Calculated properties

## amorphous SiO2 film surface with an areal OH density of 4.1/nm², reaction OH* + Hthd → thd* + H2O (Hthd = 2,2,6,6-tetramethyl-3,5-heptanedione (enol)), supercell area of 1.45 nm²
optB88-vdW//r²SCAN+rVV10 results
remark: r2SCAN+rVV10 missed its lab check on barriers; one patch of a glass that a learned potential made; the slab has a lower form
activation barrier (from the adsorbed state): 1.22 eV
transition-state energy (relative to the separated reactants): -0.31 eV

## otherwise chlorine-covered, 2×1-reconstructed (001) surface of silicon, reaction SiHCl3(g) → SiCl3* + H* (dissociative adsorption) at the two atoms of one dimer (bare Si and bare Si), simulation cell of area 2.36 nm²
rev-vdW-DF2//r²SCAN+rVV10 results
remark: r2SCAN+rVV10 missed its lab check on barriers
activation barrier (from the adsorbed state): 0.73 eV
transition-state energy (relative to the separated reactants): 0.07 eV
reverse barrier: 2.13 eV
overall barrier (largest rise from any state to a later one): 0.73 eV

## otherwise H-terminated Si(110), reaction I* + H* → HI(g) (recombinative desorption) at two bonded surface atoms (Ge-I and Ge-H), surface supercell of 1.25 nm²
HSE06-D3(BJ)//r²SCAN+rVV10 with a CCSD(T) cluster correction results
remark: r2SCAN+rVV10 missed its lab check on barriers
activation barrier: 2.15 eV
reverse barrier (from the adsorbed products): 0.06 eV
overall barrier (largest rise from any state to a later one, desorption included): 2.56 eV

## bare anatase TiO2(101), etch step *TiCl + HCl(g) → *TiCl-Cl + H (on 1 O) (HCl splitting its H-Cl bond; once the site has reacted with 1 HCl), cell area 1.16 nm²
rev-vdW-DF2//r²SCAN+rVV10 results
remark: not checked against measurements; a higher saddle may lie on the way; the saddle covers only a later part of the step
activation barrier (from the adsorbed state): 0.12 eV
transition-state energy (relative to the separated reactants): -0.51 eV

## fluorinated (-111)-oriented slab of monoclinic HfO2 with 18.3 × 10¹⁴ fluorine atoms per cm², etch step *HfF5 + *O + HF(g) + HF(g) → *HfF5-F + *O-H + HF(g) (HF splitting its H-F bond over HfF5 and O, with a second HF as the proton's relay), cell area 1.31 nm²
ωB97M-V//r²SCAN+rVV10 results
remark: not checked against measurements; other bonds change too; the barrier may be largely the molecule's release from another site; the surface is metastable, as it has a lower form
activation barrier (from the adsorbed state): 1.30 eV
transition-state energy (relative to the separated reactants): -0.17 eV
overall barrier (largest rise from any state to a later one, desorption included): 1.60 eV

## bare TiN(100), reaction HCOOH → CHO2* + H* (by C-H scission, on the surface's metal atoms), 1.16 nm² cell
RPBE//r²SCAN+rVV10 results
remark: r2SCAN+rVV10 missed its lab check on barriers
activation barrier (from the adsorbed state): 1.24 eV
transition-state energy (relative to the separated reactants): 0.89 eV

## adsorbate-free In2O3(111) (bixbyite), ligand transfer O* + NbCl5 → O-NbCl4* + Cl*, which hands Cl to a top In atom (originally bonded to 5 O), cell area 1.78 nm²
RPBE//r²SCAN+rVV10 results
remark: not checked against measurements; a higher saddle may lie on the way
activation barrier (from the adsorbed state): 1.30 eV
transition-state energy (relative to the separated reactants): 0.40 eV

## amorphous Si3N4 with 4.3×10¹⁴ cm⁻² NH2 and 4.3×10¹⁴ cm⁻² NH, reaction N-H* + Mo(NtBu)2(NMe2)2 → N-Mo(NtBu)2(NMe2)* + HNMe2 (Mo(NtBu)2(NMe2)2 = bis(tert-butylimido)bis(dimethylamido)molybdenum) at a full inhibitor layer of butanal (bound by butanal → C4H8O*; 0.9 per nm²), supercell area of 1.16 nm²
ωB97M-V//r²SCAN+rVV10 results
remark: not checked against measurements; crowded by its periodic images; its edge-sharing tetrahedra may be unusually reactive; one patch of a glass that a learned potential made; the slab has a lower form
activation barrier (from the adsorbed state): 1.03 eV